Computed values

We ran LDA on the (001) surface of MnSe (Fm-3m) (7.7 Å film) and found that its electron work function is 4.36 eV.